Calculated properties

Be4MgSe5 (20-1) in P21, no. 4 / r2SCAN+rVV10 / surface formation energy: 0.60 J m⁻²
NaP4N7 in C2/c / hybrid DFT (HSE06) / calculated E_gap: 5.71 eV
H6IrY in R-3m, no. 166 / DFT (r2SCAN) / B0: 83 GPa
FeMnO2 in P-4m2, no. 115, temperature: 300 / Boltzmann equation in r2SCAN+U / r2SCAN+U average phonon linewidth-to-frequency ratio at room temperature: 2.4 % / off-diagonal share of the phonon thermal conductivity at room temperature in an r2SCAN+U BTE calculation: 2.02 %
franklinite (ZFO), (100) surface plane / r2SCAN+U / surface formation energy: 1.31 J m⁻²
Al3CrO6 in R3, no. 146, start: r²SCAN / DFT (r2SCAN) / r2SCAN mean-field band gap underlying one-shot GW: 3.64 eV
CNNbTi in R3m, no. 160 / DFT (r2SCAN) / average volume per atom: 10.4 Å^3/atom
BiHfTa2 in Cmcm, no. 63 / DFT (r2SCAN) / E_f: -0.03 eV atom⁻¹